1. RbGeVCl$_{6}$ in P312, (11$\bar{2}$0) face, d$_{slab}$ = 6.5 Å: DFT-LDA (remark: doubtful: it includes the strain energy of another functional's geometry) surface energy per unit area 0.2 J m-2
2. K$_{2}$MgCl$_{2}$I$_{2}$ in I4/mmm, point defect $\mathrm{Te_{Cl}}$, 1/10 substitution: DFT (PBEsol) ΔE$_{sub}$ 3.5 eV
3. Y$_{2}$Mn$_{3}$FeGe$_{4}$ in C222: DFT (PBEsol) average volume per atom 16 Å³ per atom
4. magnesium germanium nitride (MgGeN$_{2}$) in I$\bar{4}$2d: rev-vdW-DF2 hole eff. mass (directional harmonic avg.) 0.562 m_e
5. La$_{3}$ZnO$_{6}$ in Cmc2$_{1}$, point defect $\mathrm{Al_{Zn}}$, 1/4 substitution: r2SCAN+SOC DOS within ~0.4 eV of E$_{F}$ 0.784 states/eV per atom
6. Pd$_{2}$Se$_{3}$ in Pbcn, (010) face, d$_{slab}$ = 9.8 Å: DFT (PBEsol) electron work function 5.4 eV
7. V2MoO6 in P42/mnm, (101) surface, 8.1 Å film: HSE06 hybrid DFT electron affinity 5.2 eV
8. LiAuS$_{2}$ in C2/m, (100) face, d$_{slab}$ = 13.4 Å: SCAN (remark: doubtful: it includes the strain energy of another functional's geometry) surface energy per unit area 0.2 J m-2
9. Ca$_{2}$Pt$_{3}$AgGe$_{4}$ in P$\bar{4}$m2: HSE06 hybrid DFT DOS within ~0.4 eV of E$_{F}$ 0.351 states/eV per atom
10. Ba$_{2}$CaAl$_{2}$P$_{4}$ in C2/m: r2SCAN+D4 (remark: doubtful) one-third of the trace of the high-frequency dielectric tensor 8.092, n$_{avg}$ (long-wavelength limit, mean over directions) 2.845
11. Au$_{4}$GeP$_{10}$ in R3m, neutral point defect $\mathrm{P_{Au}}$ (4-fold site), supercell size: 30 atoms: r2SCAN meta-GGA DOS within ~0.4 eV of E$_{F}$ 0.239 states/eV per atom
12. PbTe3 in P4/nmm, Bi substituting for Pb, 1 in 8: r2SCAN-L (remark: doubtful: it includes the strain energy of another functional's geometry) ΔE$_{sub}$ 0.2 eV